DFT results

Q: What does r²SCAN give for BNaO₅Te (110) in C2/c?
A: The surface energy is 0.31 J/m2.

Q: What does r²SCAN give for In₂NaO₁₂P₃Zn (100) in C2/c?
A: The surface energy is 0.72 J/m2.

Task: estimate the r2SCAN+rVV10 result for F₁₂P₄Pt (210) in I-43m.
Answer: surface energy 0.12 J/m2

Task: estimate the r²SCAN result for chalcopyrite cadmium tin phosphide (110).
Answer: surface energy 0.70 J/m2

Task: estimate the r²SCAN result for Hf₃Sc₂ (100) in Cmcm.
Answer: surface energy 1.18 J/m2

Task: estimate the r²SCAN result for BiCaO₆SrTa (011) in P2₁.
Answer: surface energy 0.74 J/m2

Q: What does r²SCAN give for HfNb₂Os₂Ta₂W₁₂ (60-1) in C2/m?
A: The surface energy is 3.49 J/m2.

Q: What does r²SCAN give for the (111) surface of Cu6Se3S in Cmm2?
A: The surface energy is 0.44 J/m2.

Task: estimate the r²SCAN result for the (20-25) surface of Mg2PtCu3 in R-3m.
Answer: surface energy 1.55 J/m2

Q: What does r²SCAN give for O₂TeZr₂ (10-10) in P-3m1 (remark: perhaps lowered by a distortion)?
A: The surface energy is 0.27 J/m2.

Task: estimate the r²SCAN result for GaInS₃ (10-11) in P6₁.
Answer: surface energy 0.44 J/m2

Q: What does r²SCAN give for B₁₁Ba₄FO₂₀ (110) in Cmc2₁?
A: The surface energy is 0.76 J/m2.

Q: What does r²SCAN give for the (107) surface of Zr6Pd2Ag in I4/mmm?
A: The surface energy is 1.74 J/m2.

Q: What does r2SCAN+rVV10 give for As₂S₉ (10-17) in R32 (remark: perhaps lowered by a distortion)?
A: The surface energy is 0.13 J/m2.

Q: What does r²SCAN give for PtSi₂ (210) in Cmce?
A: The surface energy is 0.75 J/m2.

Q: What does PBEsol give for AlLa₃ (112) in I4/mmm?
A: The surface energy is 0.86 J/m2.

Q: What does r²SCAN give for MnPd₄ (001) in I4/m?
A: The surface energy is 1.71 J/m2.

Q: What does r2SCAN+rVV10 give for AcCsO₂ (10-17) in R-3m?
A: The surface energy is 0.57 J/m2.

Q: What does r2SCAN+rVV10 give for AcNbO₄ (001) in Pnma?
A: The surface energy is 0.73 J/m2.

Task: estimate the r2SCAN+rVV10 result for the (012) surface of K2CuNbSe4 in Fddd.
Answer: surface energy 0.27 J/m2

Q: What does r2SCAN+U give for Ba₂FeNdO₆ (331) in Fm-3m?
A: The surface energy is 0.98 J/m2.

Q: What does r2SCAN+rVV10 give for AgNaSnTe₂ (011) in Pnma?
A: The surface energy is 0.41 J/m2.

Q: What does PBEsol give for the (0001) surface of Na2TlHf6N9 in P-31m (remark: may be polar)?
A: The surface energy is 1.38 J/m2.

Task: estimate the r²SCAN result for BeMgTe₃Zn (1-10) in P1.
Answer: surface energy 0.41 J/m2